{"formula": "Fe3Co4Ni5", "sg": "P2/m", "case": "Zn substituting for Ni (site 1 of 3), 1 in 10", "xc": "r²SCAN", "substitution energy E_sub [eV]": 0.18}
{"formula": "Au2 Ba1 Sn1", "sg": "P63/mmc", "case": "In_Sn, substitution level 1/8", "xc": "GGA-PBEsol", "substitution energy E_sub [eV]": 0.09}
{"formula": "CaNbPd6", "sg": "P4/mmm", "case": "La substituting for Ca, 1 in 4", "xc": "MACE-MPA-0 (machine-learned potential)", "substitution energy E_sub [eV]": -0.77}
{"formula": "Tl2Pt2O7", "sg": "Fd-3m", "case": "Cd substituting for Tl, 1 in 8", "xc": "MACE-MPA-0 (machine-learned potential)", "substitution energy E_sub [eV]": -0.74}